Calculated properties

MgY2Rh (P4/mmm), neutral Rh vacancy, 32-atom cell; optB88-vdW; D(E) averaged from about 0.4 eV below to about 0.4 eV above EF 0.781 states/eV per atom
chromium phosphide (P-6m2), phosphorus-site sulfur (S(P)), doped with 5.56% sulfur; vdW-DF-cx; D(E) averaged from about 0.4 eV below to about 0.4 eV above EF 0.583 states/eV per atom
TaNbWSi6 (Fmm2), (100) facet, 9.2 Å thick film; BEEF-vdW (remark: doubtful: it includes the strain energy of another functional's geometry); surface formation energy 2.27 J/m2
strontium metatantalate, (010)-cut slab, ca. 8 Å thick, in the ordered crystal's own setting, outermost Ta sites occupied by Sb; HSE; EA 3.50 eV
nickel diselenide (P-3m1), 2D sheet, 2-layer slab; rVV10; work function Φ 5.21 eV
Ta4Mo (I4/m), (100) facet, 18.2 Å thick film; HSE; work function Φ 4.04 eV
LiSbO2 (P21/m); SevenNet-l3i5 (machine-learned potential); incompressibility 8 GPa
MgSn3Zn4O8 (Pm), oxygen-site sulfur (S(O)) (site 8 of 8), 1-in-16 replacement; HSE06+D3(BJ); theoretical widest band gap in the vicinity of the Fermi level 2.220 eV; theoretical E_gap (HOMO-LUMO) 2.220 eV
Ba2MgBi2 (Cmc21), bismuth-site arsenic (As(Bi)) (8-fold site), 1-in-12 replacement; DD-RSH-CAM; theoretical widest band gap in the vicinity of the Fermi level 1.035 eV; theoretical E_gap (HOMO-LUMO) 1.035 eV
TiNb2WAl12 (Cmm2), neutral hydrogen in an interstitial position (H(i)), 48-atom host supercell; LAK; D(E) averaged from about 0.4 eV below to about 0.4 eV above EF 0.178 states/eV per atom
KAsF6 (C2/m), (001) surface, 12.6 Å film; HSE; EA 2.98 eV
Ti3Ir2Sn3 (P-62m), Hf substituting for Ti, 1 in 9; r2SCAN-L; D(E) averaged from about 0.4 eV below to about 0.4 eV above EF 0.717 states/eV per atom